Calculated properties

CsUO2(SeO3)Cl in P21/c | r2SCAN | bulk-to-shear modulus ratio 1.74 | longitudinal wave speed c_L 2.35 km/s | shear-wave speed c_s 1.34 km/s | average sound velocity 1.49 km/s | Debye characteristic temperature 158 K | minimum lattice thermal conductivity 0.36 W/(m K)
intermetallic Sr2ScPd3Sn4 in P-4m2 | r2SCAN | elastic tensor component C11 96.4 GPa | elastic tensor component C12 46.2 GPa | elastic tensor component C13 66.0 GPa | elastic tensor component C33 102 GPa | elastic tensor component C44 23.7 GPa | elastic tensor component C66 24.2 GPa